With LDA, we obtain for Hf3Co2NiSi3 (P3m1) a density of states within about 0.4 eV of the Fermi energy of 0.449 states/eV per atom.
Calculations on W$_{3}$MoCu$_{2}$Al$_{10}$ (P4/mmm) with r2SCAN+D3(BJ)-ATM+SOC yield a density of states within about 0.4 eV of the Fermi energy of 0.126 states/eV per atom.
Calculations on WMo$_{10}$ (C2/m) with LDA yield a density of states within about 0.4 eV of the Fermi energy of 0.657 states/eV per atom.
Calculations on Sc substituting for Ti in TiPt7 (C2/m) (1 in 4) with rev-vdW-DF2 yield a density of states within about 0.4 eV of the Fermi energy of 0.839 states/eV per atom.
With HSE, we obtain for the Br$_\text{Te}$ defect in Cu$_{3}$NiTe$_{4}$ (P$\bar{4}$3m) (site fraction 1/16) a density of states within about 0.4 eV of the Fermi energy of 0.457 states/eV per atom.
With LDA, we obtain for the V$_\text{Ge}$ (q = 0) defect in La$_{8}$Ge$_{3}$Se$_{5}$ (R$\bar{3}$m) (calculated in a cell of 32 atoms) a density of states within about 0.4 eV of the Fermi energy of 0.427 states/eV per atom.
With TM, we obtain for the Ag$_\text{Cu}$ defect (site 1 of 3) in Ru$_{2}$Co$_{3}$Cu$_{5}$ (P$\bar{6}$m2) (20% Ag substitution) a density of states within about 0.4 eV of the Fermi energy of 0.743 states/eV per atom, a spin polarization near E$_{F}$ of -11.25 %, a total magnetic moment per cell of 4.272 μ_B and a max. atomic spin moment m$_{s}$ of 1.536 μ_B.
Calculations on the V$_\text{Ti}$ (q = 0) defect (site 2 of 3) in Ti$_{5}$C$_{3}$P$_{2}$ (R$\bar{3}$m) (calculated in a cell of 40 atoms) with r²SCAN yield a density of states within about 0.4 eV of the Fermi energy of 0.383 states/eV per atom.
With optB88-vdW, we obtain for the In$_\text{Ge}$ defect in Mg$_{2}$YCu$_{2}$Ge$_{2}$ (R$\bar{3}$m) (site fraction 1/8) a density of states within about 0.4 eV of the Fermi energy of 0.247 states/eV per atom.
With r²SCAN, we obtain for vanadium substituting for Hf in Hf$_{2}$Ti$_{3}$Si$_{4}$ (P2$_{1}$/c) (site fraction 1/8) a density of states within about 0.4 eV of the Fermi energy of 0.531 states/eV per atom.
With r²SCAN, we obtain for the Cd$_\text{Cu}$ defect (site 2 of 5) in Co$_{3}$Ag$_{4}$Cu$_{5}$ (P3m1) (20% Cd substitution) a density of states within about 0.4 eV of the Fermi energy of 0.470 states/eV per atom, a spin polarization near E$_{F}$ of -46.01 % and a max. atomic spin moment m$_{s}$ of 2.062 μ_B.
With TM, we obtain for the Pb$_\text{V}$ defect in ZrTi$_{3}$V$_{2}$C$_{6}$ (C2/m) (site fraction 1/6) a density of states within about 0.4 eV of the Fermi energy of 0.325 states/eV per atom.
Calculations on Ti$_{2}$Sn (P6$_{3}$/mmc) with LDA yield a density of states within about 0.4 eV of the Fermi energy of 0.969 states/eV per atom.
With HSEsol, we obtain for L12 AuCu3 (Pm-3m) a density of states within about 0.4 eV of the Fermi energy of 0.230 states/eV per atom.
Calculations on the Fe$_\text{Rh}$ (q = 0) defect in CrFe$_{4}$Rh (F$\bar{4}$3m) (calculated in a cell of 24 atoms) with LDA (remark: doubtful) yield a density of states within about 0.4 eV of the Fermi energy of 1.182 states/eV per atom, a spin polarization near E$_{F}$ of 8.26 %, a total magnetic moment per cell of 21.34 μ_B and a max. atomic spin moment m$_{s}$ of 2.468 μ_B.
With GGA-PBEsol, we obtain for the V$_\text{Mo}$ (q = 0) defect (site 1 of 5) in WMo$_{8}$Pt$_{3}$ (P2/m) (calculated in a cell of 24 atoms) a density of states within about 0.4 eV of the Fermi energy of 0.887 states/eV per atom.
Calculations on the Li$_\text{Si}$ defect in Co$_{3}$Si (P6$_{3}$/mmc) (25% Li substitution) with GGA-PBEsol (remark: doubtful: the cells may be in different spin or electronic states, so their differences needn't come from the stated change) yield a density of states within about 0.4 eV of the Fermi energy of 1.259 states/eV per atom and a total magnetic moment per cell of 13.75 μ_B.
Calculations on a neutral Nb-on-Hf antisite (site 2 of 3) in Hf3Ta4NbC8 (Cm) (48-atom cell) with GGA-PBEsol yield a density of states within about 0.4 eV of the Fermi energy of 0.284 states/eV per atom.
With HSE, we obtain for the Ni$_\text{Pt}$ defect in BaMgPt$_{2}$In (I$\bar{4}$m2) (25% Ni substitution) a density of states within about 0.4 eV of the Fermi energy of 0.426 states/eV per atom.
With GGA-PBEsol, we obtain for the V$_\text{Ni}$ (q = 0) defect in MgScNi (P4/mmm) (calculated in a cell of 24 atoms) a density of states within about 0.4 eV of the Fermi energy of 0.701 states/eV per atom.
Calculations on a neutral Mo vacancy (site 1 of 3) in TiMo3Se5Te3 (P1) (24-atom cell) with r²SCAN yield a density of states within about 0.4 eV of the Fermi energy of 0.634 states/eV per atom.
With HSE03, we obtain for Sc3AsSeS (Imm2) a density of states within about 0.4 eV of the Fermi energy of 0.391 states/eV per atom and an energy of mixing ΔE$_{mix}$ (reference states: Sc$_{3}$AsSe$_{2}$ and Sc$_{3}$AsS$_{2}$, both in space group Immm) of 4.171 meV atom⁻¹.
With GGA-PBEsol, we obtain for KTi₂F₇ (#65) a density of states within about 0.4 eV of the Fermi energy of 0.368 states/eV per atom, a spin polarization near E$_{F}$ of 97.51 % and a max. atomic spin moment m$_{s}$ of 0.774 μ_B.
Calculations on the Al$_\text{Mg}$ (q = 0) defect (site 2 of 7) in Mg$_{14}$AlSn (Amm2) (calculated in a cell of 32 atoms) with HSE (remark: doubtful) yield a density of states within about 0.4 eV of the Fermi energy of 0.364 states/eV per atom.
With GGA-PBEsol, we obtain for Ta substituting for Sc (14-fold site) in Sc4PtPd2Zn (R-3m) (1 in 16) a density of states within about 0.4 eV of the Fermi energy of 0.771 states/eV per atom.
Calculations on Bi substituting for Pt (site 4 of 4) in VPt4S3Se7 (Cm) (25% Bi) with r2SCAN+D3(BJ) yield a density of states within about 0.4 eV of the Fermi energy of 0.411 states/eV per atom, a spin polarization near E$_{F}$ of 29.37 %, a total magnetic moment per cell of 1.423 μ_B and a max. atomic spin moment m$_{s}$ of 1.671 μ_B.
Calculations on the V$_\text{Pd}$ (q = 0) defect in PdPtGe (P31m) (calculated in a cell of 27 atoms) with MS0 yield a density of states within about 0.4 eV of the Fermi energy of 0.237 states/eV per atom.
Calculations on the Fe$_\text{Ti}$ defect (15-fold site) in hexagonal pentatitanium trisilicide (site fraction 1/20) with HSE yield a density of states within about 0.4 eV of the Fermi energy of 0.385 states/eV per atom, a spin polarization near E$_{F}$ of 5.03 %, a total magnetic moment per cell of 3.327 μ_B and a max. atomic spin moment m$_{s}$ of 3.043 μ_B.
Calculations on the V$_\text{Ir}$ (q = 0) defect in Ca$_{4}$Ir (Pm$\bar{3}$m) (calculated in a cell of 40 atoms) with mBEEF yield a density of states within about 0.4 eV of the Fermi energy of 0.669 states/eV per atom.
Calculations on Sr2Ir2Si5Ge (Amm2) with LDA yield a density of states within about 0.4 eV of the Fermi energy of 0.369 states/eV per atom.
With HSE12, we obtain for LaIr$_{2}$Al$_{3}$ (Cmcm) a density of states within about 0.4 eV of the Fermi energy of 0.350 states/eV per atom.
Calculations on Ti$_{3}$V$_{3}$Pt$_{2}$ (R32) with GGA-PBEsol yield a density of states within about 0.4 eV of the Fermi energy of 0.871 states/eV per atom, a polycrystalline shear modulus in the Voigt-Reuss-Hill approximation of 105.5 GPa, an aggregate Young's modulus Y (VRH) of 270.4 GPa, an ω$_{max}$(Γ) of the simulation cell of 356.6 cm⁻¹, an energy of mixing ΔE$_{mix}$ (reference states: Ti$_{3}$Pt and V$_{3}$Pt, both in space group Pm$\bar{3}$n) of -22.72 meV atom⁻¹ and a VRH Poisson's ratio of 0.281.